Task: estimate the r²SCAN result for the (010) surface of FePd5 (Cmmm) (11.4 Å film).
Answer: work function Φ 4.86 eV

Task: estimate the optB88-vdW result for the (110) surface of BaCuMnSe3 (Cmcm) (3.8 Å film) (remark: doubtful: it includes the strain energy of another functional's geometry).
Answer: surface energy 0.58 J/m²

Q: What does HSE12s give for the (110) face of MgCdTe2 (magnesium cadmium telluride) (Pmc2_1, No. 26) (film thickness 7.9 Å)?
A: The calculated minimum direct band gap is 2.787 eV.

Task: estimate the GGA-PBEsol result for BeHg3Te4 (beryllium mercury telluride) (Amm2, No. 38).
Answer: enthalpy of formation -0.14 eV/atom

Q: What does WC give for intermetallic La2Pd7PtAl6 (Pm, No. 6) (remark: doubtful: it includes the strain energy of another functional's geometry)?
A: The enthalpy of mixing ΔH_mix from the R-3m end members LaPt4Al3 and LaPd4Al3 is 8.701 meV atom⁻¹.

Q: What does GGA-PBEsol give for oxygen-site sulfur (S_O) (1-fold site) in bismuth metasilicate (Cmc2_1, No. 36) (1/20 substitution)?
A: The calculated maximum gap around the Fermi energy is 2.417 eV and the calculated highest occupied to lowest unoccupied eigenvalue gap is 2.417 eV.

Q: What does PET-OMAD-S (machine-learned potential) give for In3Bi3SeS7 (Cm)?
A: The mean atomic volume is 26.7 Å³/atom.

Task: estimate the r2SCAN+SOC result for intermetallic MgLaPd2Zn (I-4m2, No. 119).
Answer: density of states N(E) averaged over approximately EF ± 0.2 eV 0.467 states/eV per atom